hexagonal GaS, Ca<sub>Ga</sub>, 1/16 substitution by r2SCAN+D3(BJ) → total spin magnetic moment of the cell 1 μB, largest atomic spin magnetic moment 0.169 μB
B-Ta<sub>2</sub>O<sub>5</sub>, Se<sub>Ta</sub>, 1/12 substitution by TASK → total spin magnetic moment of the cell 1.002 μB, largest atomic spin magnetic moment 0.208 μB
Ag2HfCl6, neutral Hf vacancy in a sheet, 36-atom cell by r2SCAN+D3(BJ) → total spin magnetic moment of the cell 4 μB, largest atomic spin magnetic moment 0.269 μB
HfTiGe2O8 (Imm2), neutral H interstitial, 24-atom cell by PBEsol+SOC (remark: doubtful: a missing or small moment may come from starting with too little spin, or none) → total spin magnetic moment of the cell 0.110 μB, largest atomic spin magnetic moment 0.074 μB
ordered Cd<sub>0.5</sub>Hg<sub>0.5</sub>Te (P3m1), Cd<sub>Te</sub>[0] (site 6 of 6), 36 atoms per supercell by r2SCAN (remark: doubtful) → total spin magnetic moment of the cell 0.444 μB, largest atomic spin magnetic moment 0.054 μB
Al1 In1 Mg1 Se4 (I-4), Ge<sub>Al</sub>, 1/8 substitution by PBEsol (remark: doubtful: the moment doesn't fit the electron count, so bands are partly filled on this k-mesh) → total spin magnetic moment of the cell 0.750 μB, largest atomic spin magnetic moment 0.129 μB
Hf3 S3 Se2 Te1, v<sub>S</sub>[0] in a sheet, 36 atoms per supercell by HSE06 (remark: doubtful) → total spin magnetic moment of the cell 0.000 μB
Nb1 O5 V1 (Pnma), Ru<sub>V</sub>, 1/4 substitution by r2SCAN → total spin magnetic moment of the cell 1 μB, largest atomic spin magnetic moment 0.456 μB
Na2UO4 (Pbam), Ca substituting for Na, 1 in 8 by PBEsol → total spin magnetic moment of the cell 1 μB, largest atomic spin magnetic moment 0.215 μB
Al1 In6 N7 (R3m), Ge<sub>N</sub> (site 5 of 7), 14.3% Ge doping by PBEsol (remark: doubtful) → total spin magnetic moment of the cell 0.159 μB, largest atomic spin magnetic moment 0.066 μB
Cd2 Pb2 Se5 Sn1 (C2/m), Sn<sub>Se</sub>[0] (next to 6 Pb), 30 atoms per supercell by HSE06 (remark: doubtful) → total spin magnetic moment of the cell 2 μB
Sr3CaHf4O12 (Pm), Ta substituting for Hf (site 1 of 2), 1 in 8 by PBEsol (remark: doubtful) → total spin magnetic moment of the cell 0.185 μB, largest atomic spin magnetic moment 0.051 μB
Ga1 Se1, v<sub>Ga</sub>[0] in a sheet, 36 atoms per supercell by PBEsol → total spin magnetic moment of the cell 0.998 μB, largest atomic spin magnetic moment 0.017 μB
Al4 Ba1 S7 (Pmn2<sub>1</sub>), P<sub>S</sub> (site 3 of 4), 1/14 substitution by r2SCAN → total spin magnetic moment of the cell 1 μB, largest atomic spin magnetic moment 0.431 μB
wurtzite GaN, Re<sub>Ga</sub>, 2.78% Re doping by PBEsol (remark: doubtful) → total spin magnetic moment of the cell 0.111 μB, largest atomic spin magnetic moment 0.055 μB
Mo1 O4 Rb2 (C2/m), N<sub>O</sub> (site 1 of 3), 1/16 substitution by LDA → total spin magnetic moment of the cell 1 μB, largest atomic spin magnetic moment 0.820 μB
Fe1 O3 Rb3 (C2/m), Sn<sub>Fe</sub>, 1/6 substitution by mBEEF → total spin magnetic moment of the cell 4.001 μB, largest atomic spin magnetic moment 3.885 μB
wurtzite-stannite Cu<sub>2</sub>CdSiS<sub>4</sub>, Fe<sub>Si</sub>, 1/4 substitution by r2SCAN+rVV10 → total spin magnetic moment of the cell 4 μB, largest atomic spin magnetic moment 3.488 μB
zinc-blende BeO, Cl<sub>O</sub>, 1/27 substitution by PBEsol (remark: doubtful) → total spin magnetic moment of the cell 0.405 μB, largest atomic spin magnetic moment 0.005 μB
Fe1 Ni2 O6 Rh1 (R3), v<sub>Ni</sub>[0] (site 1 of 2), 40 atoms per supercell by PBEsol (remark: doubtful) → total spin magnetic moment of the cell 4.069 μB, largest atomic spin magnetic moment 1.471 μB
Cd1 Cl6 Cs2 Sr1 (Fm-3m), v<sub>Cs</sub>[0], 30 atoms per supercell by r2SCAN → total spin magnetic moment of the cell 0.998 μB, largest atomic spin magnetic moment 0.074 μB
Cl2 I1 Na1 (R-3m), Te<sub>I</sub>, 1/7 substitution by TASK → total spin magnetic moment of the cell 1 μB, largest atomic spin magnetic moment 0.420 μB
Ba1 O6 Os1 Pb1 (P312), Pb<sub>i</sub>[0], 27 atoms per supercell by mBEEF → total spin magnetic moment of the cell 2 μB, largest atomic spin magnetic moment 0.454 μB
Al1 H4 Na1 (I4<sub>1</sub>/a), v<sub>Na</sub>[0], 60 atoms per supercell by LDA → total spin magnetic moment of the cell 0.936 μB, largest atomic spin magnetic moment 0.020 μB
As2 Bi1 S4 (P1), Ge<sub>Bi</sub> (site 1 of 2), 1/4 substitution by r2SCAN+rVV10 → total spin magnetic moment of the cell 1 μB, largest atomic spin magnetic moment 0.177 μB
Al2 Ga4 In1 N7 (Cm), v<sub>N</sub>[0] (site 3 of 7), 42 atoms per supercell by PBEsol (remark: doubtful: it relaxed to a cell whose proportions differ from the given one's by over 8%) → total spin magnetic moment of the cell 0.875 μB, largest atomic spin magnetic moment 0.089 μB
Mg4Zn3O7 (R3), Ag substituting for Zn, 1 in 6 by r2SCAN → total spin magnetic moment of the cell 0.999 μB, largest atomic spin magnetic moment 0.419 μB
Cu1 O6 W1 Zn2 (P1), v<sub>Zn</sub>[0] (5-fold site), 30 atoms per supercell by r2SCAN+rVV10 → total spin magnetic moment of the cell 1 μB, largest atomic spin magnetic moment 0.669 μB
PbVO3Cl (Pnma), neutral Pb interstitial, 48-atom cell by r2SCAN+rVV10 → total spin magnetic moment of the cell 2 μB, largest atomic spin magnetic moment 0.724 μB
Al2 Ge1 O9 Ti2 (C2/m), N<sub>O</sub> (site 1 of 7), 1/18 substitution by PBEsol → total spin magnetic moment of the cell 1 μB, largest atomic spin magnetic moment 0.507 μB
Cd1 O5 Si1 Sn1 (C2/c), In<sub>Si</sub>, 1/4 substitution by BLYP → total spin magnetic moment of the cell 1 μB, largest atomic spin magnetic moment 0.237 μB
Br2 Cl1 H1 K4 (P2/m), O<sub>Cl</sub>, 1/4 substitution by rMS-RPBEl → total spin magnetic moment of the cell 1 μB